Simulation summary

1. prereactive complex in the gas-phase abstraction reaction of TiCl$_4$ with SiH$_3$ forming TiCl$_3$ and SiH$_3$Cl, doublet state: ωB97M-V//ωB97X-D3(BJ) (remark: not checked against measurements) relative enthalpy ΔH at 298 K (isolated reactants taken as zero) -2.8 kJ mol⁻¹
2. precursor complex in the gas-phase ligand metathesis of SiHCl$_3$ with AlI$_3$ giving SiCl$_3$I and AlHI$_2$, multiplicity: singlet: r2SCAN-D4//ωB97X-D3(BJ) (remark: not checked against measurements) relative enthalpy ΔH at 298 K (isolated reactants taken as zero) -22.2 kJ mol⁻¹
3. reactant complex of the gas-phase ligand exchange Cu(acac)2 + AlCl3 → Cu(acac)Cl + Al(acac)Cl2, doublet; acac: acetylacetonate: ωB97M-V//ωB97X-D3(BJ) (remark: not checked against measurements) relative enthalpy ΔH at 298 K (isolated reactants taken as zero) -166.7 kJ mol⁻¹
4. an intermediate of the gas-phase oxidative addition Rh(CH2CHCH2)(CO)2 + H2 → RhH2(CH2CHCH2)(CO)2, singlet, with both the old and the new bonds: ωB97M-V//ωB97X-D3(BJ) (remark: not checked against measurements) relative enthalpy ΔH at 298 K (isolated reactants taken as zero) 39.8 kJ mol⁻¹
5. the reactant complex of the gas-phase abstraction Hf(N(CH3)2)4 + H → Hf(CH3NCH2)(N(CH3)2)3 + H2, doublet: PW6B95-D3(BJ)//ωB97X-D3(BJ) (remark: not checked against measurements) relative enthalpy ΔH at 298 K (isolated reactants taken as zero) -46.5 kJ mol⁻¹
6. the product complex of the gas-phase ligand exchange Pt(CH3)2(CO)2 + BH3 → PtH(CH3)(CO)2 + BH2CH3, singlet: r2SCAN-D4//ωB97X-D3(BJ) (remark: not checked against measurements) relative enthalpy ΔH at 298 K (isolated reactants taken as zero) -112.4 kJ mol⁻¹
7. post-reaction complex for the gas-phase ligand metathesis NbF$_5$ + Si$_2$H$_6$ → NbHF$_4$ + SiH$_3$SiH$_2$F, multiplicity: singlet: PBE0-D3(BJ)//ωB97X-D3(BJ) (remark: not checked against measurements) relative enthalpy ΔH at 298 K (isolated reactants taken as zero) 23.4 kJ mol⁻¹
8. precursor complex in the gas-phase ligand metathesis of TaCl$_5$ with Al(C$_2$H$_5$)$_3$ giving Ta(C$_2$H$_5$)Cl$_4$ and Al(C$_2$H$_5$)$_2$Cl, multiplicity: singlet: PW6B95-D3(BJ)//ωB97X-D3(BJ) (remark: not checked against measurements) relative enthalpy ΔH at 298 K (isolated reactants taken as zero) -48.1 kJ mol⁻¹